{"compound": "LiBa2AgP2", "space_group": "P-6m2", "system": "(11-20) surface, 6.7 Å film", "method": "WC", "ionization potential [eV]": 2.81}
{"compound": "monoclinic HfTiSnS6", "space_group": "Cm", "system": "atomically thin sheet, 3 ML", "method": "HSE06+D3(BJ)", "remark": "doubtful", "ionization potential [eV]": 7.05}